At the r2SCAN level, the Mössbauer hyperfine parameters of 119Sn in IrSnFeO6 (space group P-31c, No. 163) shows a Sn Mössbauer shift δ (w.r.t. CaSnO3 or SnO2) of 0.40 mm/s, a Mössbauer quadrupole splitting of tin of -0.44 mm/s, an EFG tensor eigenvalue V_zz for Sn of 5.30 ×10²¹ V/m² and an electric field gradient asymmetry η at the tin nucleus of 0.00.
At the r2SCAN+rVV10 level, C17H20Br2O (space group P21) shows an E_form of -0.12 eV per atom.
According to r2SCAN, SnPt2Ca2 (space group Immm, No. 71) has a mean Bader charge on calcium atoms of 1.40 e, a mean Bader charge on platinum atoms of -1.35 e and a mean Bader charge on tin atoms of -0.10 e.
At the HSE06 level, PuH2Br (space group R-3m) shows a theoretical E_g (direct) of 3.22 eV.
At the r2SCAN+rVV10 level, ZrGaLiCl6 (space group P-31c, No. 163) shows a m_e* (DOS) of 3.0 mₑ, a 300 K effective density of conduction-band states N_C of 1.3e+20 per cm³, an energy distance from the lowest conduction band to the next of 0.11 eV, a m_h* of 0.81 mₑ, a hole density-of-states effective mass of 0.78 mₑ and an effective density of states for holes at T = 300 K of 1.7e+19 per cm³.
At the r2SCAN+U level, CrInMnO4 (space group Imma, No. 74) shows an average volume per atom of 12.0 Å³ per atom.
According to r2SCAN, Cu4Y3Si2 (space group C2/m, No. 12) has an E_form of -0.55 eV per atom.
According to r2SCAN, GeSi15 (space group P1) has an electron eff. mass (10° off the (100) normal) of 0.27 mₑ and an effective mass of electrons in the plane perpendicular to that direction of 0.26 mₑ.